Crystal, Symmetry, Case, Functional, Result, experiment
θ-Al2O3, C2/m, "neutral O vacancy (site 3 of 3), 30-atom cell", HSE06@PBE, calculated widest gap in the density of states around EF 4.614 eV; calculated highest occupied to lowest unoccupied eigenvalue gap 4.614 eV, "undoped Al2O3 (θ, C2/m): band gap 7.4 eV"
TiSiC2, P3m1, "N-for-C substitution (site 6 of 8), 1 of 24 replaced", DFT-LDA, calculated widest gap in the density of states around EF 0.947 eV; calculated highest occupied to lowest unoccupied eigenvalue gap 0.000 eV, -
Sn2Si3Ge5, Cm, -, HSE06@PBE, calculated widest gap in the density of states around EF 0.876 eV; calculated highest occupied to lowest unoccupied eigenvalue gap 0.876 eV, -
wurtzite MgS, P63mc, "As substituting for S, 4.17% As", HSE06@PBE, calculated widest gap in the density of states around EF 2.235 eV; calculated highest occupied to lowest unoccupied eigenvalue gap 1.289 eV; net magnetic moment of the simulation cell (spin only) 1 Bohr magnetons; largest atomic spin magnetic moment 0.242 Bohr magnetons, -